First-principles data

1. ordered Rb₀.₈Cs₀.₂H in R3̄m: optB88-vdW formation energy -0.13 eV/atom
2. LiAg3TiSe2S2 in Cmm2: r²SCAN+D3(BJ)-ATM formation energy -0.76 eV/atom
3. Co₃PtSi₈ in Pm3̄m: LDA formation energy -0.58 eV/atom
4. Pt₂InSn in P4/mmm: LAK formation energy -0.29 eV/atom